Computed values

According to ωB97M-V/SMD//B3LYP-D4 with no outer waters, the [TeOF3(OH)]²⁻ dianion in the aqueous phase (square-pyramidal, spin multiplicity 1) has a lowest Te–F bond order (Wiberg) of 0.29, a largest Te–F Wiberg bond order of 0.35, a Te–oxo Wiberg bond index of 1.08 and a Wiberg bond index (WBI) between Te and the hydroxo ligand of 0.55.